SevenNet-0 (machine-learned potential) run on Na2ScAgF6 in R3, neutral interstitial F, 30-atom cell, from the pure elements finished: defect formation enthalpy ΔHf = -1.08 eV
TM run on InAl4P4As in Imm2, neutral vacancy on the P sublattice (site 2 of 4), 30-atom cell, from the pure elements (remark: doubtful: it includes the strain energy of another functional's geometry) finished: defect formation enthalpy ΔHf = 4.31 eV
DFT-PBEsol run on Al3PAs2 in C2, neutral Al vacancy (site 3 of 3), 48-atom cell, from the pure elements (remark: doubtful) finished: defect formation enthalpy ΔHf = 4.26 eV
DFT (LDA) run on In2STe2 in Cm, neutral S-on-Te antisite defect, 35-atom cell, from the pure elements (remark: doubtful: it includes the strain energy of another functional's geometry) finished: defect formation enthalpy ΔHf = -0.34 eV
DFT-HSE06 run on Ca3AuIn3Ge2 in P31m, neutral interstitial B, 27-atom cell, from the pure elements (remark: doubtful: it includes the strain energy of another functional's geometry) finished: defect formation enthalpy ΔHf = 3.30 eV
MACE-MPA-0 (machine-learned potential) run on Pt2PdSi4 in R-3m, neutral Si vacancy (6-fold site), 28-atom cell, from the pure elements finished: defect formation enthalpy ΔHf = 0.85 eV
r2SCAN+SOC run on La2Pd4GaAl3 in C222, neutral vacancy on the Pd sublattice (site 1 of 3), 30-atom cell, from the pure elements (remark: doubtful: it includes the strain energy of another functional's geometry) finished: defect formation enthalpy ΔHf = 1.79 eV
DFT-PBEsol run on Pd2P in P31m, neutral interstitial H, 27-atom cell, P-rich finished: defect formation enthalpy ΔHf = 0.70 eV
WC run on HfZrCGe in P-6m2, neutral Zr-on-Hf antisite, 32-atom cell, from the pure elements (remark: doubtful: it includes the strain energy of another functional's geometry) finished: defect formation enthalpy ΔHf = -0.03 eV
SCAN run on Mg2ZrRh in F-43m, neutral Rh vacancy, 32-atom cell, from the pure elements (remark: doubtful: it includes the strain energy of another functional's geometry) finished: defect formation enthalpy ΔHf = 3.47 eV
DFT-HSE06 run on Hf3Zr4CN6 in P1, neutral Zr vacancy (site 2 of 4), 28-atom cell, from the pure elements (remark: doubtful: it includes the strain energy of another functional's geometry) finished: defect formation enthalpy ΔHf = 4.01 eV
AM05 run on Li2IrSi3 in P6_3/mmc, neutral Si-on-Li antisite defect, 36-atom cell, from the pure elements (remark: doubtful: it includes the strain energy of another functional's geometry) finished: defect formation enthalpy ΔHf = 1.44 eV